{"compound": "gas-phase reaction CoCp(CO)2 + Si(OH)(OSiH3)3 → Co(OH)(CO)2 + Si(OSiH3)3(cyclo[CHCHCHCHCH])", "system": "second reactant: a molecular model of a lone silanol; surface modeled: silica", "method": "ωB97X-D3(BJ)", "Co-O distance (new bond in the first product) [Å]": 1.80, "Co-O Mayer bond order (new bond in the first product)": 0.87, "Hirshfeld charge on the Co in the first product [e]": 0.22, "Si-C distance (new bond in the second product) [Å]": 1.87, "Si-C Mayer bond order (new bond in the second product)": 0.98, "Hirshfeld charge on the Si at the reaction site in the second product [e]": 0.56}